Computed values

## NaTlMnO4 in P-3m1
r²SCAN results
mass density: 5.55 g cm⁻³
cohesion energy: 4.01 eV atom⁻¹
N(E_F): 0.46 per eV per atom

## Cs2P4Se11 in C2
r2SCAN+rVV10 results
net magnetization: 0.00 μB/atom

## YMgGa in P-62m
r²SCAN results
bulk elastic modulus: 64 GPa

## PbSe in P6_3/mmc
HSE06 results
theoretical electronic band gap: 0.39 eV
experimental value: PbSe (Fm-3m): band gap 0.28 eV (300 K)

## CoSbSe in Pmn2_1
HSE06 results
theoretical min. direct gap: 0.73 eV

## YThW2N6 in Imm2
r²SCAN results
ΔE_f: -1.24 eV atom⁻¹

## As2Se2S in Cc
HSE06+D3 results
theoretical min. direct gap: 1.45 eV
mass density: 4.65 g cm⁻³

## U4FeSi3 in Cm
r²SCAN results
volume per atom: 18.1 Å^3/atom